When a neutral Al vacancy defect (Vac_Al) (site 1 of 4) in Ga2Al4P3As3 in Pm (pure-element reservoirs, 24-atom supercell) is calculated with GGA-PBEsol (remark: doubtful), the formation energy is 4.2 eV.
We ran r²SCAN on a neutral Ni vacancy defect (Vac_Ni) (next to 2 Fe, 8 Ni and 2 Pt) in FePtPdNi5 in Pmmm (periodic cell with 32 atoms) and found that its density of states within about 0.4 eV of the Fermi level is 0.894 states/eV per atom, its spin polarisation near the Fermi level is -64.46 %, its net spin moment of the cell is 29.93 μB and its largest spin moment on one atom is 3.274 μB.
When DyNiIn2 in Cmcm is calculated with HSE, the density of states within about 0.2 eV of the Fermi level is 0.361 states/eV per atom, the spin polarisation near the Fermi level is -11.14 % and the largest spin moment on one atom is 5.102 μB.
When a neutral I vacancy defect (Vac_I) (next to 3 Ge) in a sheet of SrGe2I6 (periodic cell with 27 atoms) is calculated with HSE, the calculated widest gap near the Fermi level is 1.493 eV, the calculated gap between filled and empty levels is 0.633 eV, the net spin moment of the cell is 1 μB and the largest spin moment on one atom is 0.131 μB.